DFT results

compound, system, method, remark, result
amorphous SiO2 slab bearing 1.4 free OH groups per square nanometer, "one impact of a neutral 50 eV Ar atom, 75° off-normal incidence, trajectory 1.09 Å from O 0.7 Å beneath the top and 0.87 Å from Si 1.7 Å beneath the top, 0 K substrate, depths referenced to the uppermost host atom, positive downward, negative above it", r²SCAN molecular dynamics, "the total energy wasn't well conserved; one trajectory, not a mean; a learned potential made the glass", substrate kinetic energy Ek at 0.8 fs 0.00 eV; substrate kinetic energy Ek at 5 fs 0.00 eV; substrate kinetic energy Ek at 9.2 fs 0.00 eV; substrate kinetic energy Ek at 13.4 fs 0.01 eV; substrate kinetic energy Ek at 17.6 fs 0.01 eV; substrate kinetic energy Ek at 21.7 fs 0.01 eV
reconstructed a-Al2O3 surface with F, "one impact of a neutral 5 eV H atom, incidence normal to the surface, impact site 0.1 Å from the uppermost Al atom, passing 0.84 Å from F sitting 1.3 Å above the top and 0.10 Å from Al sitting at the top, target at 0 K, depths relative to the host's topmost atom, positive down", r²SCAN molecular dynamics, "one trajectory, not a mean; a learned potential made the glass", substrate kinetic energy Ek at 72.8 fs 0.33 eV
"Si(111), with one H on each top Si atom, after 7.8 exchanges per nm² of H for Br", "one impact of a neutral 25 eV Ar atom, incident along the normal, aimed at a point 0.1 Å from the highest Si atom, on a line that passes 0.10 Å from Br 2.2 Å above the top and 0.10 Å from Si at the top, slab at 0 K, depths below the host's highest atom, negative above it", r²SCAN molecular dynamics, "one trajectory, not a mean", substrate kinetic energy Ek at 48.1 fs 16.60 eV; substrate kinetic energy Ek at 88.7 fs 11.74 eV; substrate kinetic energy Ek at 465.4 fs 2.44 eV
Si0.5Ge0.5(100)-2×1 passivated with one chlorine atom per dimer atom, "one impact of a neutral 25 eV Kr atom, perpendicular incidence, path 0.53 Å from Cl lying 2.0 Å above the top and 1.22 Å from Ge lying at the top itself, slab temperature 0 K, depths referenced to the highest host atom, positive downward", r²SCAN molecular dynamics, "one trajectory, not a mean", substrate kinetic energy Ek at 1.3 fs 0.00 eV; substrate kinetic energy Ek at 9.8 fs 0.00 eV; substrate kinetic energy Ek at 18.5 fs 0.02 eV; substrate kinetic energy Ek at 27.5 fs 0.71 eV; substrate kinetic energy Ek at 33.7 fs 3.65 eV; substrate kinetic energy Ek at 41.1 fs 6.57 eV
β-Si3N4(0001) with 6.0 NH2 and 6.0 NH per nm² after 4.0 NH2 per nm² were exchanged for Cl, "one impact of a neutral 25 eV Ar atom, 0° off-normal, 0 K slab, initial line of flight 1.45 Å from Cl (0.3 Å above z = 0) and 1.65 Å from H (0.8 Å below), depth z positive into the slab from the outermost host atom", r²SCAN molecular dynamics, "one trajectory, not a mean", substrate kinetic energy Ek at 303.1 fs 3.94 eV; substrate kinetic energy Ek at 465 fs 3.53 eV
p(2×2) asymmetric-dimer model of clean Ge(100), "one impact of a neutral 50 eV Ar atom, impact along the surface normal, target point offset 0.1 Å from the highest Ge, initial lateral distances 0.10 Å to top Ge and 1.87 Å to subsurface Ge (1.6 Å deep), substrate temperature 0 K, depths referenced to the highest host atom, positive inward", r²SCAN molecular dynamics, "one trajectory, not a mean", substrate kinetic energy Ek at 0.8 fs 0.00 eV; substrate kinetic energy Ek at 5 fs 0.00 eV; substrate kinetic energy Ek at 9.2 fs 0.00 eV; substrate kinetic energy Ek at 13.5 fs 0.06 eV; substrate kinetic energy Ek at 18.2 fs 3.49 eV; substrate kinetic energy Ek at 20.3 fs 15.37 eV
monolayer of MoS2, "one impact of a neutral 25 eV Kr atom, incident along the normal, on a line that passes 1.44 Å from S at the top and 1.89 Å from S at the top, slab at 0 K, depths below the host's highest atom, negative above it", r²SCAN molecular dynamics, "one trajectory, not a mean", substrate kinetic energy Ek at 395.8 fs 5.62 eV
pristine monoclinic HfO2(-111), "one impact of a neutral 50 eV Xe atom, incident at 90° to the surface plane, undeflected path 0.80 Å from O and 1.59 Å from Hf, respectively 1.2 and 1.2 Å beneath the highest host atom, depth positive below that atom, target temperature 0 K", r²SCAN molecular dynamics, "one trajectory, not a mean", substrate kinetic energy Ek at 45.7 fs 9.23 eV; substrate kinetic energy Ek at 51.6 fs 14.68 eV; substrate kinetic energy Ek at 126.6 fs 16.94 eV; substrate kinetic energy Ek at 252.4 fs 12.81 eV; substrate kinetic energy Ek at 404.6 fs 12.46 eV; substrate kinetic energy Ek at 494.6 fs 11.05 eV